First-principles data

Calculations on BaZnOTe (space group Cmcm) with DFT-PBEsol (remark: without LO-TO splitting) yield an ω_max(Γ) of 558 cm-1.